First-principles data

Sc4TiN4 (I4/m)
functional: DFT-PBEsol
N(E) within ~0.2 eV of EF: 0.372 states/eV per atom
GH: 128.6 GPa
VRH-averaged elastic modulus E: 311.4 GPa
C11: 354.3 GPa
C12: 85.53 GPa
C13: 93.54 GPa

TiZrTaSe6 (P3m1), ε_biax = +1.5% in the (0001) plane
functional: HSE12
N(E) within ~0.2 eV of EF: 0.282 states/eV per atom

HfTi2SSe5 (P3m1)
functional: PBEsol+SOC
N(E) within ~0.2 eV of EF: 0.240 states/eV per atom

WMoRh2 (Cmmm)
functional: DFT-HSE06
N(E) within ~0.2 eV of EF: 0.434 states/eV per atom

Sb3GaPAs3 (R3m), on the lattice of In3GaPAs3
functional: DFT (LDA)
N(E) within ~0.2 eV of EF: 0.383 states/eV per atom

BaCu2Si2N (I4/mmm)
functional: r2SCAN+rVV10
N(E) within ~0.2 eV of EF: 0.291 states/eV per atom

MgTiGa2 (P4/mmm)
functional: DFT-r2SCAN
N(E) within ~0.2 eV of EF: 0.343 states/eV per atom
Fermi-surface average of vF: 5.675 10⁵ m/s

Rb2MnI5Br (I4mm)
functional: DFT-HSE06
N(E) within ~0.2 eV of EF: 0.154 states/eV per atom
spin polarisation of the electronic states near the Fermi level: 51.94 %
largest local spin magnetic moment μ_spin: 3.933 μB

Ti6In2O (P4/mmm)
functional: DFT-r2SCAN
N(E) within ~0.2 eV of EF: 1.107 states/eV per atom

tetragonal YSi2, uniaxial strain ε = +1.5% along [100]
functional: DFT-PBEsol
N(E) within ~0.2 eV of EF: 0.409 states/eV per atom
elastic strain energy: 0.292 meV/atom
uniaxial stress (tension positive): 0.786 GPa

TiTa3C2 (P3m1)
functional: DFT (LDA)
N(E) within ~0.2 eV of EF: 0.598 states/eV per atom

MnSi (Pm-3m)
functional: optB88-vdW
N(E) within ~0.2 eV of EF: 1.022 states/eV per atom
Fermi-surface average of vF: 3.809 10⁵ m/s

HfTaB4 (P6/mmm)
functional: DFT-r2SCAN
N(E) within ~0.2 eV of EF: 0.207 states/eV per atom
GH: 234.5 GPa
VRH-averaged elastic modulus E: 553.6 GPa
C11: 621.4 GPa
C12: 110.2 GPa
C13: 168.5 GPa

Ni2Ag5 (C2/m)
functional: DFT-HSE06
N(E) within ~0.2 eV of EF: 0.301 states/eV per atom

GaAlNSb (R3m)
functional: rVV10
N(E) within ~0.2 eV of EF: 0.210 states/eV per atom

Mn2AuGe (P4/mmm)
functional: DFT-PBEsol
N(E) within ~0.2 eV of EF: 0.588 states/eV per atom
Fermi-surface average of vF: 3.075 10⁵ m/s
spin polarisation of the electronic states near the Fermi level: -19.64 %
GH: 63.61 GPa
VRH-averaged elastic modulus E: 167.7 GPa
C11: 211.0 GPa

Nb2IrPd (P4/mmm)
functional: N12
N(E) within ~0.2 eV of EF: 0.804 states/eV per atom
Fermi-surface average of vF: 4.814 10⁵ m/s
unscreened plasma energy averaged over polarisation directions: 6.358 eV
intraband plasma frequency ωp (E ∥ ab): 6.758 eV
c-axis unscreened plasma energy: 5.471 eV
mean ρ0 × λ over crystal directions: 6.694 10⁻¹⁶ Ω m²

La2Pd2SnAs (P-6m2), lattice fixed to that of La2Pd2GeAs
functional: vdW-DF3-opt2
N(E) within ~0.2 eV of EF: 0.482 states/eV per atom

Ti3C2N (P-3m1), on the lattice of Zr3C2N
functional: rev-vdW-DF2
N(E) within ~0.2 eV of EF: 0.319 states/eV per atom

La3Zn2Ga (P4/mmm), ε_biax = +0.75% in the (100) plane
functional: AM05
N(E) within ~0.2 eV of EF: 1.102 states/eV per atom

MgLaCuAu (R3m), on the lattice of MgLaPtAu
functional: DFT-PBEsol
N(E) within ~0.2 eV of EF: 0.656 states/eV per atom
Fermi-surface average of vF: 4.906 10⁵ m/s
unscreened plasma energy averaged over polarisation directions: 4.831 eV
intraband plasma frequency ωp (E ∥ ab): 5.477 eV
c-axis unscreened plasma energy: 3.167 eV
mean ρ0 × λ over crystal directions: 11.94 10⁻¹⁶ Ω m²

MoPt2-type WPt2, ε_biax = +1% in the (001) plane
functional: DFT-HSE06
N(E) within ~0.2 eV of EF: 0.428 states/eV per atom
Fermi-surface average of vF: 6.897 10⁵ m/s
elastic strain energy: 5.870 meV/atom
average in-plane stress (tensile positive): 6.229 GPa

CdAu2Zn (P4/mmm)
functional: DFT-r2SCAN
N(E) within ~0.2 eV of EF: 0.228 states/eV per atom
Fermi-surface average of vF: 14.17 10⁵ m/s
unscreened plasma energy averaged over polarisation directions: 9.055 eV
intraband plasma frequency ωp (E ∥ ab): 9.015 eV
c-axis unscreened plasma energy: 9.133 eV
mean ρ0 × λ over crystal directions: 9.035 10⁻¹⁶ Ω m²

Au5Cu (P-3m1)
functional: DFT-r2SCAN
N(E) within ~0.2 eV of EF: 0.276 states/eV per atom
unscreened plasma energy averaged over polarisation directions: 8.639 eV
intraband plasma frequency ωp (E ∥ ab): 8.966 eV
c-axis unscreened plasma energy: 7.944 eV
mean ρ0 × λ over crystal directions: 8.747 10⁻¹⁶ Ω m²
(ρλ)_ab: 8.170 10⁻¹⁶ Ω m²